DFT results

HSE06 hybrid DFT run on Al2PSb (space group Cm), at the lattice parameters of Ga2PSb finished: theoretical smallest direct gap = 1.504 eV
GGA-PBEsol run on InBiPb2S5 (space group Cmc2_1), at the lattice parameters of Ba2BiInS5 finished: theoretical bandgap = 1.24 eV